Calculated properties

* monoclinic HfO2, interstitial hydrogen neighboring a vacancy on the oxygen sublattice, on O bonded to 3 Hf at 2.08 Å on average, magnetization 0 μB per cell at charge +1 and 1 μB per cell at charge 0: HSE (remark: one charge is never the lowest (negative U); the host also self-traps holes; such energies were too low in their lab check) vertical emission energy if radiative (hole capture at charge 0) 4.33 eV
* monoclinic ZrO2 (P2_1/c), substitutional strontium on the zirconium site, total spin moment of 1 μB in the -1 charge state and 0 μB in the -2 charge state: HISS (remark: one charge is never the lowest (negative U); the host also self-traps holes; such values missed their lab check) vertical emission energy if radiative (hole capture at charge -2) 0.07 eV, vertical photoionization energy (hole release from charge -1) 3.34 eV